MoTi2Al3 (Pm, #6) by DFT-r2SCAN → D(E) averaged from about 0.4 eV below to about 0.4 eV above E_F 0.691 states/eV per atom
Sr4BiBr5 (C2/m), (100) surface, 9.2 Å film by DFT-PBEsol → CBM depth below vacuum 2.1 eV